r2SCAN gives HfZrTiNi2Pd2As4 [Pm, #6] an avg. Bader vol. (Hf) of 13.5 Å³, an avg. Bader vol. (Zr) of 13.4 Å³, an avg. Bader vol. (Ti) of 10.7 Å³, an avg. Bader vol. (Ni) of 12.5 Å³, an avg. Bader vol. (Pd) of 18.3 Å³ and an avg. Bader vol. (As) of 20.6 Å³.